| crystal | space group | case | functional | threshold energy for strong absorption (10 per micrometer) [eV] | reflectance at 589 nm [%] | refractive index n (λ = 589 nm) | extinction coefficient at 589 nm | refractive index n (λ = 193 nm) | extinction coefficient at 193 nm |
|---|---|---|---|---|---|---|---|---|---|
| BaSb2Nb2O9 | I4/mmm | - | DD-RSH-CAM | 4.848 | 16.54 | 2.371 | 0.000 | 3.075 | 1.431 |
| Li8SnGeO8 | Amm2 | +1.5% shear strain between [010] and [001] | DFT-PBEsol | 3.925 | 9.550 | 1.895 | 0.000 | 2.143 | 0.492 |